NbW in Cmmm, (100) surface, 9.6 Å film | DFT (PBEsol) | surface energy 3.68 J/m²